- pristine ruthenium (0001) substrate, C atom (in C6H18N3Sn; bonded to 3 H and N; one of 6 alike) of reacted Sn(NMe2)4 (split into C6H18N3Sn (on Ru) and C2H6N (on Ru)), adsorbed at an areal density of 0.99/nm²: RPBE ΔSCF on r²SCAN+rVV10 geometries (remark: not checked against measurements; other products may be lower) core-level C 1s binding-energy shift (relative to C bonded to 3 H and N in gaseous Sn(NMe2)4, after adding the adsorbate-free surface's work function) -0.75 eV